First-principles data

With r2SCAN meta-GGA, we obtain for VCo₅Ni₆ (Immm, No. 71) a states at the Fermi level per eV per atom of its element (V 3d) of 0.98, a states at the Fermi level per eV per atom of its element (Co 3d) of 0.74 and a states at the Fermi level per eV per atom of its element (Ni 3d) of 0.44.